CaAl2SiGeO8 in P3 / r²SCAN+D3(BJ)-ATM / static dielectric constant: 6.5
Cs2 Li2 Se1 Te1 in #99 / r²SCAN / static dielectric constant: 9.0
ilmenite-type ZnSnO3 in #148, biaxial ε∥ = -3%, (0001) plane / r²SCAN / static dielectric constant: 12.3
Cs2NaInH6 in Fm-3m / r²SCAN+D3(BJ) / static dielectric constant: 9.4